Simulation summary

rev-vdW-DF2//r²SCAN+rVV10 gives the reaction Si(nPr)(OMe)3 → Si(nPr)(OMe)2* + OMe* (Si(nPr)(OMe)3 = trimethoxy(propyl)silane) on bare C54-TiSi2(001) (1.57 nm² cell) (remark: not checked against measurements; other bonds change too; the slab has a lower form) an energy of the adsorbed products relative to the separated reactants of -2.15 eV.